First-principles data

formula  space group  system  functional  remark  result
LaBi2FeO6  No. 146  cadmium at the bismuth position (Cd_{Bi}) (6-fold site), 1 in every 6 substituted  PBEsol  doubtful  substitution energy 0.31 eV
Zr3GeO8  Cmmm  N substituting for O (site 2 of 3), 1 in 16  r2SCAN  doubtful  calculated maximum gap around the Fermi energy 1.556 eV